Q: What does r2SCAN give for the Li–vacancy complex (Li_Zn–V_Se) in zincblende zinc monoselenide (charge +1, atom: Li with 3 Se at 2.42 Å, part of the defect)?
A: The Li Bader charge q (ground state) is 0.85 e.

Q: What does r2SCAN give for Li migration by the interstitial mechanism in ZrSi2 (Cmcm) (axes c < a < b)?
A: The QTAIM charge of Li in the ground-state configuration is 0.78 e, the μ(Li) in the lowest-energy state is 0 μB, the relaxation volume in the lowest-energy state is 9.7 Å^3, the shortest Li-Si distance in the lowest-energy state is 2.22 Å and the shortest Li-Zr distance in the lowest-energy state is 2.85 Å.

Task: estimate the r2SCAN result for Li hopping between interstitial positions in dinickel silicide (Pnma) (axes b < a < c).
Answer: QTAIM charge of Li in the ground-state configuration 0.80 e, μ(Li) in the lowest-energy state 0 μB, relaxation volume in the lowest-energy state 13.5 Å^3, shortest Li-Ni distance in the lowest-energy state 1.93 Å and shortest Li-Si distance in the lowest-energy state 2.39 Å

Q: What does r2SCAN give for Li substituting for Ru (Li_Ru) in Al3 Ru2 (I4/mmm)?
A: The QTAIM atomic charge q(Li) is 0.82 e, the μ(Li) is 0 μB, the Ω_rel is 2.4 Å^3, the shortest Li-Al interatomic distance is 2.61 Å and the shortest Li-Ru interatomic distance is 2.79 Å.